Simulation summary

compound & space group & method & result \\
\hline
Cs2PtS2 & Immm & DFT-PBEsol & static εr 10 \\
CaHfP & P4/nmm & DFT-r2SCAN & formation energy from the elements -1.0 eV per atom \\